Calculated properties

According to r2SCAN, a neutral hydrogen interstitial defect in triclinic Al₂As₃Ga₆N₅ (P1) (32-atom supercell, referenced to the pure elements) has a defect formation enthalpy ΔHf of 0.68 eV.